Q: What does OFR2 give for Ag substituting for Pd in Sc3Pd2Al3Si in P31m (1 in 12)?
A: The density of states within about 0.4 eV of the Fermi level is 0.479 states/eV per atom.

Task: estimate the HSE12s result for MgSc2InN in P4/mmm.
Answer: density of states within about 0.4 eV of the Fermi level 0.128 states/eV per atom

Task: estimate the HSEsol result for AuIn2 in Fm-3m (remark: doubtful).
Answer: density of states within about 0.4 eV of the Fermi level 0.266 states/eV per atom

Task: estimate the r2SCAN meta-GGA result for a neutral Mn-on-As antisite defect in CsMnAs in P4/nmm (supercell size: 24 atoms) (remark: doubtful: this method may have relaxed the cell to another structure than the given one).
Answer: density of states within about 0.4 eV of the Fermi level 0.324 states/eV per atom

Task: estimate the r²SCAN+SOC result for a neutral Nb-on-Sc antisite in ScNb2Rh9 in P4/mmm (48-atom cell).
Answer: density of states within about 0.4 eV of the Fermi level 0.692 states/eV per atom

Q: What does r²SCAN-L give for Nb3GaN in Cmcm?
A: The density of states within about 0.4 eV of the Fermi level is 0.477 states/eV per atom.

Q: What does HSE06 hybrid DFT give for SrNbO3 in I4/mcm?
A: The density of states within about 0.4 eV of the Fermi level is 0.238 states/eV per atom.

Q: What does DFT (PBEsol) give for a Si-for-Ge substitution (4-fold site) in La2Au4GaGe3 in C222 (sublattice concentration 1/9)?
A: The density of states within about 0.4 eV of the Fermi level is 0.360 states/eV per atom.

Q: What does r2SCAN meta-GGA give for ScZn2Ge in P4/mmm?
A: The density of states within about 0.4 eV of the Fermi level is 0.283 states/eV per atom.

Q: What does DFT (PBEsol) give for an Au-for-Ge substitution in Cu2Sb-type MnAlGe (sublattice concentration 1/8)?
A: The density of states within about 0.4 eV of the Fermi level is 0.438 states/eV per atom, the spin polarisation near the Fermi level is -20.02 %, the net spin moment of the cell is 14.89 μB and the largest spin moment on one atom is 1.983 μB.

Q: What does DFT (PBEsol) give for KReCl6 in Fm-3m?
A: The density of states within about 0.4 eV of the Fermi level is 0.521 states/eV per atom, the spin polarisation near the Fermi level is 95.02 % and the largest spin moment on one atom is 1.372 μB.

Task: estimate the AM05 result for a neutral Ni-on-La antisite defect in LaZrNi2Ge2 in P-3m1 (supercell size: 24 atoms).
Answer: density of states within about 0.4 eV of the Fermi level 0.590 states/eV per atom

Q: What does r²SCAN+SOC give for Pt substituting for Pd (4-fold site) in Co3Pd2CuSe8 in R3m (1 in 4)?
A: The density of states within about 0.4 eV of the Fermi level is 0.413 states/eV per atom.

Task: estimate the HSE06 hybrid DFT result for YZnGa2 in P4/mmm.
Answer: density of states within about 0.4 eV of the Fermi level 0.277 states/eV per atom

Task: estimate the optPBE-vdW result for Ti3AlCN in P-3m1.
Answer: density of states within about 0.4 eV of the Fermi level 0.425 states/eV per atom

Task: estimate the rev-vdW-DF2 result for Ca2Ir3PdGe4 in P-4m2.
Answer: density of states within about 0.4 eV of the Fermi level 0.527 states/eV per atom